GaNi₆Ta [P4/mmm, tetragonal], W-on-Ta substitution (W_Ta), substitution level 1/4 | HSE12s (remark: doubtful: the average over energy may be far from the value at the Fermi level itself, and can even change the other way) | density of states within about 0.4 eV of the Fermi level: 0.297 states/eV per atom